## Mg5Se4S(105) in Immm
r²SCAN+rVV10 results
semilocal electron affinity: 2.72 eV
semilocal ionisation energy: 5.21 eV